First-principles data

crystal	symmetry	system	theory	remark	conduction-band effective mass [m₀]
Al₄P₃As	R3m, no. 160	+1.5% shear strain between [0001] and [11-20]	DFT (PBE)	doubtful	0.33
Cu₄HfS₄	I4̄2m, no. 121	-	DFT (PBE)	-	0.34
LuYAl₂O₆	P4/mmm, no. 123	-	DFT (r2SCAN)	-	0.47
delafossite InAgO₂	-	on the lattice of LuAgO2	DFT (PBEsol)	doubtful: the gap is so narrow that the bands may be inverted	0.30
Li2CdSiO4	C2221	+0.5% uniaxial strain along [001]	DFT (PBE)	-	0.48
CdZn₃Te₄	P3m1, no. 156	-1.2% biaxial strain in the (0001) plane	DFT (r2SCAN)	-	0.12
Mg2TiSiO6	R-3	R-3 order with 100% unlike pairs	DFT-LDA	-	1.94
MoO₃	Ama2, no. 40	on the lattice of CrO3	PBE+D3(BJ)	doubtful	5.70